First-principles data

VSb2 [I4/mcm] | PW91 | DOS near E_F (about ±0.2 eV) 0.820 states/eV per atom
Hf2Au [I4/mmm] | GGA-PBE | DOS near E_F (about ±0.2 eV) 0.363 states/eV per atom | average Fermi velocity 4.852 10⁵ m/s
B2 IrAl [Pm-3m] | GGA-PBEsol (remark: doubtful) | DOS near E_F (about ±0.2 eV) 0.313 states/eV per atom | average Fermi velocity 4.156 10⁵ m/s
rock-salt TaC, at 4 GPa | LDA (VWN) | DOS near E_F (about ±0.2 eV) 0.307 states/eV per atom | average Fermi velocity 9.774 10⁵ m/s
MoVC2 [R-3m] | PW91 | DOS near E_F (about ±0.2 eV) 0.563 states/eV per atom | average Fermi velocity 5.086 10⁵ m/s
RuAgCu2 [P3m1] | GGA-PBE | DOS near E_F (about ±0.2 eV) 0.852 states/eV per atom | average Fermi velocity 4.082 10⁵ m/s
AlCu [P4/nmm] | GGA-PBEsol | DOS near E_F (about ±0.2 eV) 0.234 states/eV per atom | average Fermi velocity 9.565 10⁵ m/s | C11 115.5 GPa | C12 125.6 GPa | C13 91.73 GPa | C33 236.5 GPa
rutile-type IrO2, +2.4% biaxial strain parallel to (001), zero out-of-plane strain | LDA | DOS near E_F (about ±0.2 eV) 0.512 states/eV per atom | E(ε) − E(0) 23.74 meV/atom | direction-averaged in-plane stress σ_ip (positive for tension) 14.42 GPa
YAgSn [P6_3mc] | GGA-PBEsol | DOS near E_F (about ±0.2 eV) 0.168 states/eV per atom | direction-averaged ω_p 2.051 eV | ab-plane unscreened plasma frequency 2.317 eV | c-axis unscreened plasma energy 1.374 eV | direction-averaged ρλ 64.26 10⁻¹⁶ Ω m² | in-plane ρλ product 52.44 10⁻¹⁶ Ω m²
CaGa2 [R-3m] | LDA | DOS near E_F (about ±0.2 eV) 0.484 states/eV per atom | average Fermi velocity 6.945 10⁵ m/s
Tl [P63/mmc], at 0.5 GPa | GGA-PBE | DOS near E_F (about ±0.2 eV) 0.437 states/eV per atom | average Fermi velocity 10.84 10⁵ m/s
fluorite-type PtGa2, +2% isotropic strain within the (110) plane | LDA | DOS near E_F (about ±0.2 eV) 0.386 states/eV per atom | average Fermi velocity 10.16 10⁵ m/s | direction-averaged in-plane stress σ_ip (positive for tension) 1.892 GPa
TaHf2C3 [P-3m1], on the lattice of TaNb2C3 | LDA | DOS near E_F (about ±0.2 eV) 0.230 states/eV per atom
RuAl [Pm-3m], constrained to the CoAl lattice | GGA-PBEsol | DOS near E_F (about ±0.2 eV) 0.617 states/eV per atom | average Fermi velocity 6.851 10⁵ m/s
Mg2Sb [Fm-3m] | GGA-PBEsol | DOS near E_F (about ±0.2 eV) 0.664 states/eV per atom | average Fermi velocity 7.713 10⁵ m/s | direction-averaged ω_p 6.438 eV | direction-averaged ρλ 9.388 10⁻¹⁶ Ω m²
Pt [Fm-3m], at 3 GPa | r²SCAN | DOS near E_F (about ±0.2 eV) 1.733 states/eV per atom | average Fermi velocity 4.386 10⁵ m/s | direction-averaged ω_p 8.951 eV | direction-averaged ρλ 3.572 10⁻¹⁶ Ω m² [experiment: Pt (fcc, Fm-3m) at ambient pressure: plasma energy = 5.15 eV (optical)]